Simulation summary

## rhombohedral ordered AlAs0.5Sb0.5 (R3m), +0.75% biaxial strain in the (0001) plane
PBEsol results
calculated band gap: 0.45 eV

## tetragonal ordered In0.5Ga0.5N (P-4m2)
PBEsol results
cell parameter a: 3.337 angstrom
c lattice constant: 4.784 angstrom
D_calc: 6.628 g/cm³
mean nearest-neighbor separation: 2.014 angstrom

## monoclinic Te11Se (C2), +2% biaxial strain in the (001) plane, other dimensions held
PBEsol results
mean nearest-neighbor separation: 2.837 angstrom
minimum first-shell distance around Te: 2.685 angstrom
longest Te bond length in the first coordination shell: 2.934 angstrom

## orthorhombic ordered Sn0.625Ge0.375O (Imm2), +2.25% biaxial strain in the (001) plane
r2SCAN+rVV10 results
effective mass of electrons: 0.27 m_e